Calculated properties

[r2SCAN meta-GGA] In1 N1 Zr3 (space group No. 221), -2% uniaxial strain parallel to [001]: ρ = 7.282 g/cc, mean distance to the closest neighbouring atom = 2.430 Å, shortest N–X distance (X in the first shell) = 2.209 Å, maximum first-shell N–neighbour separation r_max = 2.279 Å, mean transverse strain ε_trans = 1.081 %
[HSE06 hybrid DFT] Al1 Co1 Ru1 Zr1 (space group No. 216) (remark: doubtful: the cell isn't fully relaxed): enthalpy of formation = -0.7 eV per atom
[mBEEF] Al4 Ni1 Pt1 Ru2 (space group No. 99), with the lattice vectors of Ru₂CoNiAl₄: computed E_gap = 0.0 eV
[DFT (PBEsol)] Ge1 O4 Ti1 (space group No. 12): median photon energy hν for optical transitions = 6.722 eV
[PET-OMAD-S (machine-learned potential)] C2 N1 Si3 W6 (space group No. 3), +1% isotropic strain within the (001) plane: atomic volume = 13 Å³/atom
[vdW-DF] Au4 Bi1 In2 Sb1 (space group No. 38): electronic density of states near the Fermi level (within about 0.4 eV) = 0.386 states/eV per atom
[r2SCAN meta-GGA] Cr3 Ge1 (space group No. 225): atomic volume = 13 Å³/atom
[r2SCAN meta-GGA] Al2 Co1 Ni3 (space group No. 47), up-up-down magnetic order (remark: doubtful): total energy relative to the calculation initialised with parallel magnetic moments = -3.348 meV per Co atom
[r²SCAN0] Br2 Hf1 I4 In2 (space group No. 12): computed minimum direct band gap = 3.840 eV
[DFT (PBEsol)] Al2 Ba1 F10 Sr1 (space group No. 44) (remark: doubtful: it relaxed to a cell whose proportions differ from the given one's by over 8%): direction-averaged hole mass m_h (harmonic mean) = 7.242 m0
[HSE06 hybrid DFT] Ag7Ni (space group C2/m): electronic density of states near the Fermi level (within about 0.2 eV) = 0.281 states/eV per atom
[r2SCAN meta-GGA] Ba3 O2 P2 Te6 (space group No. 164) (remark: doubtful: the gap is so narrow that the bands may be crossed or inverted): computed E_gap = 0.0 eV
[r²SCAN+rVV10] ZrPt2SSe5 (space group P3m1): enthalpy of formation = -0.8 eV per atom
[DFT (PBEsol)] Cd1 Pt8 (space group No. 139): enthalpy of formation = -0.1 eV per atom
[CHGNet 0.3.0 (machine-learned potential)] Ba2 F2 Fe2 O1 Se2 (space group No. 139): Voigt–Reuss–Hill shear modulus = 17.11 GPa, aggregate Young's modulus Y (VRH) = 46.13 GPa, c11 = 79.87 GPa, c12 = 50.71 GPa, c13 = 38.28 GPa, c33 = 56.07 GPa
[DSH] C6H5BrN2 (space group P-1): computed minimum direct band gap = 4.612 eV